{"formula": "clean (10-10)-oriented slab of wurtzite ZnO", "case": "ligand transfer O* + Htfac → O-H* + tfac* (tfac = trifluoroacetylacetonate), which hands tfac to a top Zn atom (originally bonded to 3 O), surface area of 1.34 nm² per cell", "xc": "ωB97M-V//r²SCAN+rVV10", "remark": "not checked against measurements; a higher saddle may lie on the way; a lower path may exist; the saddle covers only a later part of the step; the saddle covers only part of the step; the saddle may be that of another motion", "reverse barrier [eV]": 0.27}
{"formula": "silanol-terminated SiO₂(101) in the α-cristobalite structure, αOH = 4.9 OH/nm² (single silanols only)", "case": "reaction O-Hf(C5H5)(NMe2)2* + iPrOH → O-Hf(C5H5)(NMe2)(OiPr)* + HNMe2 (co-reactant's ligand exchange; following O-H* + HfCp(NMe2)3 → O-Hf(C5H5)(NMe2)2* + HNMe2; the grafted Hf is bonded to one O of the surface), A = 1.63 nm² per surface cell", "xc": "r²SCAN+rVV10", "remark": "this method missed its lab check on barriers; a higher saddle may lie on the way; a lower path may exist; other bonds change too", "reverse barrier (from the adsorbed products) [eV]": 1.15}
{"formula": "H-terminated Si₀.₅Ge₀.₅(001)-(2×1) apart from the reaction site, pseudomorphically strained to Si (−2.0%)", "case": "reaction Ge2H6(g) → GeH3* + GeH3* (dissociative adsorption; GeH3 goes to the Si atom and GeH3 to the Ge atom) at the two atoms of one dimer (bare Si and bare Ge), A = 2.36 nm² per surface cell", "xc": "RPBE//r²SCAN+rVV10", "remark": "r2SCAN+rVV10 missed its lab check on barriers; a lower path may exist; one random arrangement of the alloy; other bonds change too; the product isn't quite the equation's", "reverse barrier [eV]": 0.93}
{"formula": "(010)-oriented β-Ga₂O₃ with a hydroxylated surface, 5.8 terminal and 5.8 bridge-bonded OH per nm²", "case": "reaction O-GaMe2* + O → O-GaMe(CH2)* + OH (hydrogen abstraction by a radical; following O-H* + GaMe3 → O-GaMe2* + CH4; the grafted Ga is bonded to one O and one OH of the surface), A = 1.37 nm² per surface cell", "xc": "ωB97M-V//r²SCAN+rVV10", "remark": "not checked against measurements; a spin crossing wasn't calculated; its electronic state is in doubt", "reverse barrier (from the adsorbed products) [eV]": 0.73, "overall barrier (largest rise from any state to a later one, desorption included) [eV]": 0.44}
{"formula": "(2×1)-reconstructed Si(100) carrying one Cl on every dimer atom", "case": "etch step (*Si)SiCl3 + HCl(g) → *SiH + SiCl4(g) (HCl breaking the last Si-Si back bond; once the site has reacted with 2 Cl2; Ge in place of one of the site's Si neighbours), surface area of 1.18 nm² per cell", "xc": "rev-vdW-DF2//r²SCAN+rVV10", "remark": "r2SCAN+rVV10 missed its lab check on barriers; a barrierless path may exist; a higher saddle may lie on the way; a lower path may exist; includes the strain of a crowded layer; other bonds change too; the saddle covers only a later part of the step; the saddle covers only part of the step", "reverse barrier (from the adsorbed products) [eV]": 2.98}
{"formula": "a-Al₂O₃/a-In₃GaZn₂O₈ interface with a nearby oxygen vacancy", "case": "2.2 Å into the amorphous Al2O3 from interface 1, total charge +1, reaction: H in the O vacancy → the vacancy + H on a nearby anion", "xc": "HISS", "remark": "one path at one site in one model; an end point may not be fully relaxed; more than one step, with one saddle converged; the products have a lower arrangement; not checked against measurements", "reverse barrier [eV]": 2.76}
{"formula": "nitrogen vacancy near the interface of (0001)-oriented GaN with Al₂O₃", "case": "0.9 Å into the GaN from interface 2, the N face, (000-1), of GaN against Al2O3, total charge +2, reaction: H in the N vacancy → the vacancy + H on a nearby anion", "xc": "HISS", "remark": "one path at one site in one model; the products have a lower arrangement; not checked against measurements", "reverse barrier [eV]": 0.46, "reaction energy (final less initial state) [eV]": 1.71}
{"formula": "near-interface Si dangling-bond defect backed by one N and two C at nitrided SiO₂ on 4H-SiC(11-20)", "case": "0.6 Å into the 4H-SiC from interface 2, total charge -1, reaction: Si-H → bare Si + H in a nearby bond", "xc": "HSE06", "remark": "one path at one site in one model; the bonds that change differ from those named; this method missed its lab check", "reverse barrier [eV]": 0.27}
{"formula": "a Si dangling bond (backed by two Si and one O) near the interface of Al-doped HfO2/SiO2 on Si(001)", "case": "0.5 Å into the Si from interface 1, the upper (001) face of Si against SiO2, total charge 0, reaction: Si• + H2 → Si-H + H", "xc": "RPBE", "remark": "one path at one site in one model; the end is hardly a minimum; the same calculation in HSE06 missed its lab check", "reverse barrier [eV]": 0.00, "reaction energy (final less initial state) [eV]": 1.05}
{"formula": "near-interfacial In DB backed by one O and two P in the Al₂O₃/InP(001) heterostructure (In-terminated substrate)", "case": "0.4 Å into the InP from interface 2, the lower cation-terminated (001) face of InP against Al2O3, total charge 0, reaction: In• + H2O → In-OH + H", "xc": "LC-ωPBE", "remark": "one path at one site in one model; the released atom ends up bonded, not free; the products have a lower arrangement; not checked against measurements", "reverse barrier [eV]": 0.54}
{"formula": "Ga dangling bond with two As and one O back-bond near the Al₂O₃/cation-terminated In₀.₅Ga₀.₅As(001) interface", "case": "0.5 Å into the In0.5Ga0.5As from interface 2, the lower cation-terminated (001) face of In0.5Ga0.5As against Al2O3, total charge 0, reaction: Ga-H + H′2 → Ga-H′ + HH′", "xc": "HISS", "remark": "one path at one site in one model; not checked against measurements", "reverse barrier [eV]": 0.88}
{"formula": "threefold-coordinated Si with two O and one Si neighbours and an unpaired dangling bond, near the SiO₂/Si(110) interface", "case": "1.4 Å into the amorphous SiO2 from interface 1, total charge 0, reaction: Si-H + HF → Si-F + H2", "xc": "RPBE", "remark": "one path at one site in one model; the products have a lower arrangement; not checked against measurements", "reverse barrier [eV]": 1.81, "reaction energy (final less initial state) [eV]": -0.33}
{"formula": "hydroxylated anatase TiO2(001), with 4.7 terminal OH per nm²", "case": "etch step *Ti + *OH + HF(g) + HF(g) → *Ti-F + HF(g) + H2O(g) (HF turning OH into H2O, with a second HF as the proton's relay), 1.28 nm² cell", "xc": "ωB97M-V//r²SCAN+rVV10", "remark": "not checked against measurements; other bonds change too", "reverse barrier (from the adsorbed products) [eV]": 0.44, "overall barrier (largest rise from any state to a later one, desorption included) [eV]": 0.67}
{"formula": "a regular O atom near the interface of amorphous Al2O3 on amorphous InGaZnO4", "case": "3.9 Å into the amorphous InGaZnO4 from interface 2, total charge +1, reaction: O-H → H on another O, sought towards the channel's middle", "xc": "HSE06", "remark": "one path at one site in one model; may include a change elsewhere in the stack; the products have a lower arrangement; not checked against measurements", "reverse barrier [eV]": 0.74}
{"formula": "a-HfO₂/a-InGaZnO₄ interface with a nearby oxygen vacancy", "case": "0.5 Å into the amorphous InGaZnO4 from interface 2, total charge +2, reaction: H in the O vacancy + H on a nearby anion → the vacancy + H2", "xc": "HSE06", "remark": "one path at one site in one model; not checked against measurements", "reverse barrier [eV]": 0.23}
{"formula": "dangling bond of O3≡Si• type near the SiO₂/Si₀.₇₅Ge₀.₂₅(001) interface (Si₀.₇₅Ge₀.₂₅ strained to Si)", "case": "3.6 Å into the amorphous SiO2 from interface 2, total charge 0, reaction: Si• + H2 → Si-H + H", "xc": "r²SCAN+rVV10", "remark": "one path at one site in one model; the products have a lower arrangement; the same calculation in HSE06 missed its lab check", "reverse barrier [eV]": 0.08, "reaction energy (final less initial state) [eV]": 0.39}
{"formula": "bare GaN(10-10)", "case": "etch step *GaCl + Cl2(g) → *GaCl-Cl + Cl (on 1 N) (Cl2 splitting its Cl-Cl bond; once the site has reacted with 1 Cl2), 0.99 nm² cell", "xc": "r²SCAN+rVV10", "remark": "not checked against measurements; a barrierless path may exist; a higher saddle may lie on the way; a lower path may exist; other bonds change too; the product is barely a minimum; the product isn't quite the equation's; the saddle covers only a later part of the step; the saddle covers only part of the step", "reverse barrier [eV]": 0.03}
{"formula": "Si dangling bond (backed by two O and one Ge) near the interface of SiO2 on Ge(001)", "case": "1.1 Å into the amorphous SiO2 from interface 2, total charge +1, reaction: Si-H + H on an anion → bare Si + H2", "xc": "HISS", "remark": "one path at one site in one model; the bonds that change differ from those named; the same calculation in HSE06 missed its lab check", "reverse barrier [eV]": 1.31}
{"formula": "V_O near the amorphous-Al₂O₃/ZnO(11-20) interface", "case": "2.3 Å into the ZnO from interface 1, total charge +1, reaction: H in the O vacancy → the vacancy + H on a nearby anion", "xc": "r2SCAN", "remark": "one path at one site in one model; the products have a lower arrangement; not checked against measurements", "reverse barrier [eV]": 0.40, "reaction energy (final less initial state) [eV]": 1.10}
{"formula": "near-interface O vacancy in HfO₂/SiO₂/strained Si₀.₇₅Ge₀.₂₅(001) (in-plane lattice constant of Si)", "case": "0.3 Å into the Si0.75Ge0.25 from interface 1, the upper (001) face of Si0.75Ge0.25 against SiO2, total charge +1, reaction: Si-H-Si → Si-Si + H on a nearby anion", "xc": "HSE06", "remark": "one path at one site in one model; the products have a lower arrangement; not checked against measurements", "reverse barrier [eV]": 1.44, "reaction energy (final less initial state) [eV]": 0.76}
{"formula": "a-SiO₂/a-InGaZnO₄ interface with a nearby oxygen vacancy", "case": "5.9 Å into the amorphous SiO2 from interface 2, total charge 0, reaction: Si-Si + HF → Si-F + H-Si", "xc": "r2SCAN", "remark": "one path at one site in one model; may include a change elsewhere in the stack; not checked against measurements", "reverse barrier [eV]": 2.06}
{"formula": "otherwise bare Si(001)-2×1 with one P atom in the nearest like top site that isn't bonded to the site", "case": "reaction SiH2Cl* → SiH2* + Cl* (decomposition of an adsorbed fragment; the group's Cl moves to a surface Si atom that is three or more bonds from its site, and its Si atom bonds to a surface Si atom that is two bonds from its site) at the two atoms of one dimer (Si-SiH2Cl and Si-Cl), A = 2.36 nm² per surface cell", "xc": "r²SCAN+rVV10", "remark": "this method missed its lab check on barriers; a state with two lone dangling bonds may have a lower, spin-polarized form; its electronic state is in doubt", "reverse barrier [eV]": 1.28}
{"formula": "fluorinated m-HfO₂(-111), F areal density 18.3 × 10¹⁴ cm⁻²", "case": "etch step *HfF5 + HCl(g) → *HfF5-Cl + H (on 1 F) (HCl splitting its H-Cl bond), surface area of 1.31 nm² per cell", "xc": "r²SCAN+rVV10", "remark": "not checked against measurements; other bonds change too; the product isn't quite the equation's; the surface is metastable, as it has a lower form", "reverse barrier [eV]": 0.58}
{"formula": "Ru(0001), with a quarter layer of O in hcp hollows (2×2)", "case": "etch step *Ru + *OH + HBr(g) → *Ru-Br + H2O(g) (HBr turning OH into H2O; once the site has reacted with 1 HBr), surface area of 1.01 nm² per cell", "xc": "RPBE//r²SCAN+rVV10", "remark": "not checked against measurements; a barrierless path may exist; a higher saddle may lie on the way; a lower path may exist; the reference surface relaxed to a lower form; the saddle covers only a later part of the step; the saddle covers only part of the step; the saddle may be that of another motion", "reverse barrier (from the adsorbed products) [eV]": 0.14}